r²SCAN+rVV10 with HSE06 band edges gives the Mn_Pd defect in PdSe2O5 in #15 a N_unpaired (q = +1) of 4 and a N_unpaired (q = 0) of 5. HSE06 gives the (10-10) NaSm3SiS7 surface in #173 (terminated by a half-occupied layer of Na over S, from the bulk band edges) (remark: 4f levels left out) an electron affinity χ of 1.6 eV. r2SCAN gives the (1 1 1) Ca3AlO surface in #221 (terminated by O over Ca3Al) a work function φ of 3.4 eV. r²SCAN with HSE06 band edges predicts that the Li_i defect in alpha-tellurium dioxide in #92 (at the chemical potential limit most favorable to the defect) (remark: further charges may be stable) has an energy of defect formation with the Fermi level at the gap centre of 0.93 eV. r²SCAN+U gives the (0 0 1) beta-lithium vanadium oxyphosphate surface (terminated by a half-occupied layer of O over V, O, P, Li2O4, P, O, V and 4 O) an out-of-plane displacement of outer oxygen atoms (positive away from the slab centre) of 0.00 Å. HSE06 predicts that the (010) surface of NaLa2IrO6 in P21/c (ending in O over O and La, from the bulk band edges) has an electron affinity χ of 4.0 eV. r2SCAN gives the (110) surface of Ba9Ge4O in I4/m (ending in Ba over Ge) a surface energy γ of 0.5 J/m². r2SCAN predicts that a (21-30) slab of barium platinate (BaPtO3) in #186 (terminated by O over O, Ba and O) has a filled surface-state level above Ev of 0.80 eV and a half the trace of the surface stress tensor (tensile positive) of 0.1 N/m.